Calculated properties

formula; space group; case; method; remark; result; experiment
Ga2Al3AsSb4; R3m, No. 160; -; MACE-MPA-0 (machine-learned potential); -; bulk modulus K 53 GPa; -
silver; -; (1 1 1) surface plane, 14.4 Å thick film; DFT (PBEsol); doubtful: it includes the strain energy of another functional's geometry; surface energy γ 0.96 J/m^2; Ag (Fm-3m): mean surface energy = 1.1 J/m²
In2NP; P3m1; (11-20) surface, 5.8 Å film; HSE06 hybrid DFT; -; calculated direct gap Eg,dir 1.467 eV; -
InGaBi2; P4_2/nmc, No. 137; -; rSCAN; doubtful; density of states within about 0.2 eV of the Fermi energy 0.255 states/eV per atom; -
palladium(II) selenide; P6_3/mmc, No. 194; (11-20) surface plane, 7.6 Å thick film; DFT-LDA; -; density of states within about 0.4 eV of the Fermi energy 0.583 states/eV per atom; -
In4Ga2P3Sb3; Pmm2, No. 25; -; DFT (PBEsol); -; bulk modulus K 56 GPa; -
In5P3As2; I-4m2, No. 119; (1 0 0) surface plane, 8.6 Å thick film; TPSS; -; ionization potential (IP) 5.04 eV; -
NbWSe4; P-6m2, No. 187; vanadium incorporated on the W sublattice, 1-in-4 replacement; PBE+D3(BJ); -; "a 3.352 Å; unit cell dimension c 12.57 Å; mean dopant–neighbour distance over the 6 closest atoms 2.501 Å; per-atom volume change ΔV/V0 -0.494 %"; -
silicon carbide; P3m1, No. 156; P incorporated on the Si sublattice (site 4 of 5), 2.86% P doping; DFT (PBE); -; "calculated max. energy gap near EF 1.680 eV; calculated energy gap between occupied and unoccupied states 0.000 eV"; undoped SiC (α, P63mc): band gap = 3.03 eV (0 K)
Ga5P2As2Sb; Cm, No. 8; (0 1 0) surface plane, 4.0 Å thick film; DFT (PBEsol); -; surface energy γ 0.56 J/m^2; -
K2HCl; R-3m, No. 166; -; DFT (PBE); -; lowest zone-center optical phonon frequency (negative if imaginary) 87.77 cm⁻¹; -
BaAl2Si2; Pnma, No. 62; -; RPBE; -; density of states within about 0.4 eV of the Fermi energy 0.115 states/eV per atom; -
PdSn4; Ccce, No. 68; (1 1 0) surface plane, 8.6 Å thick film; DFT (PBEsol); -; surface energy γ 0.67 J/m^2; -
distrontium cuprate; Immm, No. 71; -; DFT (PBEsol); doubtful: it includes the strain energy of another functional's geometry; ΔHf -2.29 eV/atom; -
SrInSn; P6_3/mmc, No. 194; -; PET-MAD-S 1.6 (machine-learned potential); -; ΔHf -0.63 eV/atom; -
NiSnBr6; R3, No. 146; -; rev-vdW-DF2; -; maximum local spin moment 1.333 Bohr magnetons; -
VTaC2; P4/mmm, No. 123; -; DFT (PBEsol); doubtful: it includes the strain energy of another functional's geometry; ΔHf -0.52 eV/atom; -
Cu4IBr3; P-43m, No. 215; -; GFN1-xTB (tight binding); -; "hole effective mass mh* harmonically averaged over directions 1.648 m₀; G_VRH 13.23 GPa; polycrystalline Young's modulus (Hill) 36.53 GPa; maximum zone-centre vibrational frequency of the computational cell 190.2 cm⁻¹; enthalpy of mixing ΔH_mix from the F-43m end members CuI and CuBr 3.040 meV per atom; Voigt-Reuss-Hill Poisson ratio ν_VRH 0.380"; -
W2MoS4Se2; -; sheet; DFT (PBEsol); -; electron effective mass m* 0.44 m₀; -
Ta3Ge4Si2; C222, No. 21; (0 0 1) surface plane, 6.7 Å thick film; DFT (PBEsol); -; "average nearest-neighbor distance 2.630 Å; slab thickness between the outermost nuclei 4.670 Å; minimum distance between any two atoms 2.533 Å"; -
SnSiO4; Pmn2_1, No. 31; -; MACE-MPA-0+D3(BJ) (machine-learned potential); -; ΔHf -2.28 eV/atom; -
Li3Cd; Fm-3m; (110) surface, 7.0 Å film; DFT (PBEsol); -; surface energy γ 0.68 J/m^2; -
manganese(II) oxide; -; slab cut parallel to the (001) plane, ~11 Å thick, outermost Mn replaced by Co; DFT (PBE); -; "average nearest-neighbor distance 2.047 Å; vertical height h between the lowest and highest atoms 8.425 Å; nearest-neighbour distance from a substitution site to the rest of the slab 2.175 Å"; -
VPt2Se6; C2/m, No. 12; free-standing 2D crystal, 2L; PBE+D3(BJ); -; maximum local spin moment 1.156 Bohr magnetons; -